DFT results

formula, case, functional, spontaneous polarization P_s (half the switched charge along c) [μC/cm2]
wurtzite GaN with Sc on 25% of the cation sites, "(0001) film at +2% biaxial strain, one quasi-random Ga36Sc12N48 cell, uniform polarization reversal through the layered hexagonal structure", r2SCAN, 111.8